Zn3Ni2Gd(10-10) slab (space group P6/mmm) | RPBE | ΔE_H (RPBE) -0.524 eV | RPBE adsorption energy of CO -1.12 eV | difference in adsorption energy (H minus CO) calculated with the RPBE functional 0.59 eV